Formula, Space group, Case, Method, Result, lab value
Ga₂PAs, R3̄m, -, r²SCAN, calculated smallest direct gap 1.269 eV, "GaP0.5As0.5 (alloy, F-43m): smallest direct gap 2.04 eV (polycrystal, 1e+17 carriers per cm³, 300 K, electroreflectance)"
ScBi3Sb2Te9, P3m1, "neutral Cu interstitial, 45-atom cell", HSE06+D3(BJ), calculated widest gap near the Fermi level 0.738 eV; calculated gap between filled and empty levels 0.000 eV, -
MgHfZr₆, P4/mmm, "Mn_Zr (next to 4 Hf and 8 Zr), on 1 of 24 sublattice sites", PBEsol+DMFT, largest lasting moment of a d shell in the paramagnet 3.636 μB; largest instantaneous moment of a d shell 3.784 μB, -
TiMo₃S₂Se₆, P3m1, "Ta_Mo (site 2 of 3), on 1 of 12 sublattice sites", rVV10, density of states within about 0.4 eV of the Fermi level 0.267 states/eV per atom, -
inverse spinel nickel ferrite, Imma, "Fe_Ni (q = 0), 28-atom host supercell", r²SCAN, mean outward shift of the defect site's first shell of neighbours -0.027 Å; largest shift of a host atom 0.046 Å, -
MgBe2S3, Cc, "(010) surface, 5.5 Å film", PET-OMat-S (machine-learned potential), surface energy 0.57 J/m2, -
9R-barium ruthenate, R3̄m, "Na_Ba (site 2 of 2), on 1 of 6 sublattice sites", r²SCAN, lattice constant a 5.732 Å; lattice constant c 21.50 Å; mean distance from the doped site to its 12 nearest neighbours 2.927 Å; change in volume per atom -0.954 %, -
Zr₂WCr₃, R3̄m, -, r²SCAN, density 9.131 g/cm³; mean distance to the nearest neighbour 2.701 Å; lattice constant a 5.099 Å; lattice constant c 12.65 Å; mean distance from Cr to its 6 nearest neighbours 2.557 Å, -
AgSe₂O₅, P1̄, "Cu_Ag, on 1 of 4 sublattice sites", HSE06+D3(BJ), calculated gap between filled and empty levels 1.662 eV; net spin moment of the cell 0.000 μB; largest spin moment on one atom 0.739 μB, -
Sc4Au3In, R-3m, "neutral Au vacancy (14-fold site), 32-atom cell", HSE, density of states within about 0.4 eV of the Fermi level 0.528 states/eV per atom, -
Ba2CdP2, Cmc21, -, r²SCAN, calculated smallest direct gap 1.045 eV, -
Fe₄Pt₃Pd₂, C2/m, -, r²SCAN+SOC, "density of states within about 0.2 eV of the Fermi level 0.648 states/eV per atom; largest spin moment on one atom 3.280 μB; largest orbital moment on one atom, in size 0.098 μB", -